| formula | symmetry | functional | real permittivity ε′ at 633 nm | imaginary dielectric function ε_2(633 nm) |
|---|---|---|---|---|
| Y2Ni4GeP3 | P-4m2 | r2SCAN | 5.3 | 15 |
| cubic Sr₆Bi₂NS | Fm3̄m | r2SCAN+rVV10 | 7.6 | 0.91 |
| monoclinic Ag₈InGa₂ | C2/m | r2SCAN | -18 | 14 |
| monoclinic Ti₂Zn₂Al₇ | C2/m | r2SCAN | 0.52 | 26 |
| La3Al4Ge6 | P-3m1 | r2SCAN | 6.4 | 14 |
| tetragonal ScMgCo₄B₄ | P4/mmm | r2SCAN | 1.2 | 21 |
| HfAuSi | Cmcm | r2SCAN | 6.4 | 23 |
| hexagonal Y₂ScGa₆ | P6/mmm | r2SCAN | 6.2 | 16 |
| Sr2PtAgIn4 | Amm2 | r2SCAN | -1.5 | 19 |
| Pb2AsAt | R-3m | r2SCAN+rVV10 | 27 | 26 |
| Ca2Au3Sn | Fmmm | r2SCAN | -9.7 | 8.2 |
| orthorhombic Ca₃LaAu₂ | Pmc2₁ | r2SCAN | -8.7 | 12 |
| cubic Zn₄As₂P | Fd3̄m | r2SCAN | 5.0 | 6.0 |
| rhombohedral Mg₂Pt₃Ge | R3̄m | r2SCAN | -5.0 | 22 |
| La2Zn2Si3 | Cmcm | r2SCAN | -2.0 | 19 |
| tetragonal EuNi₂As₂ | I4/mmm | r2SCAN | -3.4 | 13 |
| MgAgAu2 | Pmmn | r2SCAN | -21 | 7.8 |
| monoclinic RhPd₂Bi₄ | C2/m | r2SCAN | -12 | 20 |
| Y4IrSe2S | Imma | r2SCAN | 5.2 | 2.4 |
| CaRh6Ge3Sb | P-6m2 | r2SCAN | -1.1 | 22 |
| tetragonal MgPt₅P | P4/mmm | r2SCAN | 2.0 | 33 |
| orthorhombic SrCaAuSi₃ | Fmmm | r2SCAN | 16 | 12 |
| orthorhombic Ca₂Au₃Ga | Pmm2 | r2SCAN | -6.7 | 8.2 |
| Zr2NiZn6 | P-3m1 | r2SCAN | -1.1 | 18 |
| hexagonal Hf₃Pt₃Zn₂ | P6₃/mcm | r2SCAN | -2.1 | 23 |
| Co2SiP | P21/c | r2SCAN | 9.6 | 23 |
| monoclinic La₂Ni₅B₄ | C2/m | r2SCAN | 0.96 | 18 |
| monoclinic Y₄Ni₂Ge₄Bi | C2/m | r2SCAN | 2.1 | 19 |
| half-Heusler HfIrBi | - | r2SCAN | 21 | 8.0 |
| tetragonal Fe₆AlSi | P4/mmm | r2SCAN | -11 | 28 |
| monoclinic YMg₃Pt₂ | C2/m | r2SCAN | -8.6 | 14 |
| rhombohedral Bi₈S₃ | R3̄m | r2SCAN+rVV10 | 17 | 23 |